First-principles data

[RPBE ΔSCF on r2SCAN+rVV10 geometries] clean CoSi2(111) with the surface stacking sequence Si/Co/Si, surface Co atom (bonded to H and 7 Si; 0.5 Å below the adsorbate-free surface's top heavy atom) beside reacted SiH3(NEt2) (split into C4H12NSi (on Co and Si) and H (on Co and Si)), adsorbed at an areal density of 0.91/nm² (remark: its lab check passed, but had no case like this; other products may be lower): Co 2p3/2 chemical shift referenced to the substrate's own Co 2p3/2 line = -0.09 eV
[RPBE ΔSCF on r2SCAN+rVV10 geometries] clean (0001) surface of cobalt, surface Co atom (bonded to 9 Co, and to Cl of the adsorbate; 0.1 Å above the adsorbate-free surface's top heavy atom; one of 7 alike) beside reacted Si2Cl6 (split into Cl3Si2 (on Co) and 3 × Cl (on Co)), adsorbed at an areal density of 1.19/nm² (remark: its lab check passed, but had no case like this; other products may be lower; about the mean of a spin-split line): Co 2p3/2 chemical shift referenced to the substrate's own Co 2p3/2 line = -0.28 eV